Computed values

Q: What does transition-state theory on ωB97M(2)//PBE0-D3(BJ) give for the gas-phase reaction AlH2(SiH3) → AlH + SiH4 (remark: not checked against measurements)?
A: The log10 of the high-pressure rate constant in s⁻¹ (400 °C) is -1.8.